We ran PET-MAD-S 1.6 (machine-learned potential) on a neutral vacant tellurium site (next to 1 Ge, 1 Sb and 2 Sc) in triclinic ScGeSbTe4 (P1) (28-atom supercell, referenced to the pure elements) and found that its E_form is 1.50 eV.
When a neutral vacant aluminum site (4-fold site) in tetragonal LaAl4 (I4/mmm) (25-atom simulation cell, La-rich chemical potentials) is calculated with r2SCAN+rVV10, the E_form is 0.13 eV.
When a neutral vacant vanadium site in rhombohedral Hf3TiVN5 (R3m) (40-atom supercell, referenced to the pure elements) is calculated with r2SCAN+D3(BJ) (remark: doubtful: it includes the strain energy of another functional's geometry), the E_form is 1.35 eV.
We ran r2SCAN on a neutral vacant magnesium site in tetragonal SrMgZnGe2 (I-4m2) (25-atom supercell, referenced to the pure elements) and found that its E_form is 0.87 eV.
We ran optB86b-vdW on a neutral phosphorus-on-aluminum antisite defect in orthorhombic Ga3AlN2P2 (Amm2) (32-atom supercell, referenced to the pure elements) (remark: doubtful: it includes the strain energy of another functional's geometry) and found that its E_form is 2.65 eV.
When a neutral vacant phosphorus site in tetragonal In4PAsSb2 (P-4m2) (32-atom supercell, referenced to the pure elements) is calculated with PBEsol, the E_form is 2.11 eV.
When a neutral vacant niobium site (14-fold site) in tetragonal Nb3In (P4/mmm) (32-atom simulation cell, Nb-rich chemical potentials) is calculated with PET-MAD-S 1.6 (machine-learned potential), the E_form is 2.88 eV.
When a neutral Be interstitial in Be2H4BNO3F2 (R3) (52-atom cell, from the pure elements) is calculated with PET-OMAD-S+D3(BJ) (machine-learned potential) (remark: doubtful: the cells may differ in a second way, such as a distortion that only some of them made, so their differences needn't come from the stated change), the E_form is -0.67 eV.